First-principles data

free-standing (001) slab of monoclinic (P21/c) ZrO2 with 6 cation layers, 2 HCl adsorbed on each surface per 27 Å² cell / PBEsol on r2SCAN+rVV10 geometries (remark: not checked against measurements; sensitive to the arrangement of H) / absolute vacuum-level difference between the two surfaces 0.01 eV
free-standing (-111) slab of monoclinic (P21/c) Hf0.5Zr0.5O2 with 5 cation layers, alternating planes of hafnium and zirconium, uptake of 1 H2O per 44 Å² cell on each face / LDA on r2SCAN+rVV10 geometries (remark: not checked against measurements; sensitive to the arrangement of H) / absolute vacuum-level difference between the two surfaces 0.53 eV
a free-standing (100) film of 4 cation layers cut from polar orthorhombic (Pca21) HfO2, polar axis c, with 2 H2O taken up on each face per 25 Å² cell / LDA on r2SCAN+rVV10 geometries (remark: not checked against measurements; sensitive to the arrangement of H) / absolute vacuum-level difference between the two surfaces 0.00 eV